r²SCAN with HSE06 band edges predicts that Si (001) covered by Mo₃Ge has an electron barrier of 0.68 eV and a hole barrier of 0.44 eV.